Calculated properties

[r2SCAN+rVV10] Si0.5Ge0.5(100)-(2×1), with one H on each dimer atom, surface Si atom (bonded to 3 Ge, and to B of the adsorbate; level with the adsorbate-free surface's top heavy atom) beside the adsorbed product of the step Si-H* + BCl3 → Si-BCl2* + HCl, coverage 0.82 per nm² (remark: one random arrangement of the alloy; the product may have lower forms): d_min(Si–Ge) = 2.39 Å, distance from Si to its farthest bonded Ge neighbor = 2.45 Å, silicon–boron bond distance to the adsorbate = 2.00 Å